LDA gives FeCo₂Ni₃ (#12) (at 20 GPa) a magnetization M of 1.2 μB/atom. PBE predicts that RuCoCuAl3 (Amm2) has a magnetization M of 0.1 μB/atom. PBEsol gives Fe₅CoPtNi (#123) a magnetization M of 1.9 μB/atom. r2SCAN gives Gd2Au2GaSb (P-6m2) a magnetization M of 2.4 μB/atom. LDA predicts that VMn3O8 (R-3m) (+2.25% uniaxial strain along [11-20], other dimensions held) has a magnetization M of 0.8 μB/atom. PBE gives CoRuNi₂Si₄ (#6) a magnetization M of 0.0 μB/atom. AM05 gives Mn₆AuAlC₂ (#123) a magnetization M of 1.1 μB/atom. LDA+U predicts that NiO (#166) (+3% uniaxial strain along [11-20]) has a magnetization M of 0.0 μB/atom.